First-principles data

Crystal  Symmetry  System  Theory  Average nearest-neighbor outward relaxation at the defect site [angstrom]  Largest atomic shift in the host crystal [angstrom]
SnGe4STe4  Cm  neutral Te vacancy (site 1 of 4), 30-atom cell  PBE  0.133  1.643
T2-MgAl2C2  -  neutral antisite C on the Al sublattice (C(Al)), 30 atoms per supercell  PBEsol  -0.210  0.412
NiCuAl  P3m1  neutral Al-on-Ni antisite, 27-atom cell  PBE  0.017  0.106
ordered Hf0.75Ti0.25C  C2/m, #12  neutral antisite Hf on the Ti sublattice (Hf(Ti)), 32 atoms per supercell  PBEsol  0.042  0.044
AlCu  C2/m  neutral Cu-on-Al antisite, 36-atom cell  PBE  -0.030  0.051
HfTaNb4N6  Pm  neutral N vacancy (next to 5 Nb and 1 Ta), 24-atom cell  r2SCAN  0.005  0.046
Al5N2P2As  R3m, #160  neutral N vacancy defect (v(N)) (site 1 of 2), 30 atoms per supercell  PBEsol  0.184  0.913
MoSeTe  P6_3mc, #186  neutral antisite Mo on the Te sublattice (Mo(Te)), 24 atoms per supercell  rev-vdW-DF2  -0.113  0.129